According to r²SCAN+rVV10, a •N≡Ga3 center near the interface of Al$_{2}$O$_{3}$ on GaN(0001) (1.1 Å into the GaN from interface 2, the N face, (000-1), of GaN against Al2O3, total charge 0, reaction: N• + H2 → N-H + H) (remark: one path at one site in one model; not checked against measurements) has an asymptotic reaction energy (separated reactants to separated products) of -0.14 eV.

According to DFT (r2SCAN), a dangling bond on a Ge atom back-bonded to two Ge and one Si, near the interface between SiO$_{2}$ and unstrained Si$_{0.25}$Ge$_{0.75}$(001) (0.5 Å into the Si0.25Ge0.75 from interface 2, total charge 0, reaction: Ge• + H2 → Ge-H + H) (remark: one path at one site in one model; the same calculation in HSE06 missed its lab check) has an asymptotic reaction energy (separated reactants to separated products) of 1.37 eV.